When Ga5Cd2As5I4 (space group Imm2) is calculated with r2SCAN+rVV10, the magnetic moment per atom is 0.00 μ_B/atom.
When Mg2SbN (space group P63/mmc) is calculated with r2SCAN+rVV10, the α_sol (flat surface) is 41 %, the plasmonic FOM (−Re ε/Im ε) at 633 nm is 0.04, the spectral reflectance at 633 nm is 48 %, the daylight transmittance at a film thickness of 10 nm is 53 %, the absolute reflectance anisotropy between polarizations at 633 nm is 31 points and the E_p,mid/E_p,max of the three principal plasma energies is 1.
When YB3O6 (space group Ibam) is calculated with r2SCAN+rVV10, the ρ is 3.72 g cm⁻³ and the crystal binding energy relative to isolated atoms is 7.05 eV atom⁻¹.
When AlPd2Mg (space group Fm-3m) is calculated with DFT-r2SCAN, the ρ is 7.35 g cm⁻³, the E_hull (compound itself excluded from the hull) is -5 meV/atom and the D(E_F) is 0.35 per eV per atom.
When BeSe (F-43m) is measured, the density is 4.315 g/cm³ (sphalerite) and the cohesive energy is 725 kJ/mol, or 3.76 eV per atom (heats of formation). When zinc-blende BeSe (space group F-43m) is calculated with DFT-r2SCAN, the ρ is 4.23 g cm⁻³, the E_hull (compound itself excluded from the hull) is -939 meV/atom and the crystal binding energy relative to isolated atoms is 4.10 eV atom⁻¹.
We ran DFT-r2SCAN on SnCsBr2F (space group Cmcm) and found that its E_f is -1.71 eV atom⁻¹.
We ran DFT-HSE06 on SrGe2Se3 (space group P-3m1) and found that its calculated minimum direct band gap is 1.28 eV.
We ran a calculation of effective masses (r2SCAN on HSE06's structure, without spin-orbit coupling) on CuGe2P3 (space group Cc) and found that its energy separation between the VBM and the opposite-spin valence band edge is 0.00 eV and its mean m* of the heavier charge carrier (r²SCAN) is 0.26 m0.
When LaSbSiO6 (space group P312) is calculated with an optimally tuned hybrid (PBE-based), the tuned short-range exact-exchange mixing parameter is 29.1 % and the spread of the Wannier function used for tuning is 0.98 Å².
We ran DFT-PBE on Sn4NiSr (space group Cmcm) and found that its spin polarization P of the electric current (P < 0 for minority spin) is 0.0 % and its plasma energy ratio max(ħω_p)/min(ħω_p) is 1.09.
When In2Te3S2 (space group Cmc21) is calculated with r2SCAN+rVV10, the magnetic moment per atom is 0.00 μ_B/atom.
We ran DFT-r2SCAN on PdYPb2O6 (space group Cmmm) and found that its magnetic moment per atom is 0.00 μ_B/atom.
When NbS2Cl2 (space group Cm) is calculated with r2SCAN+rVV10, the highest hole effective mass in any crystal direction is 12.67 m0, the energy separation between the highest and second-highest valence bands at the VBM k-point is 0.91 eV, the smallest splitting between the lowest and next conduction bands near the conduction band minimum is 0.32 eV, the minimum VB1–VB2 splitting over states near the VBM is 0.39 eV and the average in-plane hole effective mass is 5.95 m0.
When PrRhAs (space group I41md) is calculated with PBEsol, Reuss's bound at 300 K, the B_R (300 K, PBEsol) is 115 GPa.
We ran DFT-r2SCAN on hafnium monosulfide (HfS) (space group P63/mmc) and found that its E_f is -1.54 eV atom⁻¹.
When Ho5Mg3P5S2 (space group P3m1) is calculated with DFT-PBEsol, the mean atomic volume is 21.0 Å³ per atom.